DFT results

[HSE06] monoclinic Ag2 Bi1 K3 Na1 Sb1 [Pm]: enthalpy of mixing ΔH_mix from the Amm2 end members Na₄Ag₂SbBi and K₄Ag₂SbBi = 13.92 meV per atom
[HSEsol] monoclinic Ag2 Bi1 K1 Na3 Sb1 [Pm] (remark: doubtful: it includes the strain energy of another functional's geometry): enthalpy of mixing ΔH_mix from the Amm2 end members Na₄Ag₂SbBi and K₄Ag₂SbBi = 18.28 meV per atom